Computed values

Within r2SCAN, orthorhombic CaGd2O4 [Pnma] is found to have a density ρ of 7.02 g/cm^3, an energy above the convex hull of competing phases of 75 meV atom⁻¹ and a cohesive energy E_c of 6.57 eV atom⁻¹.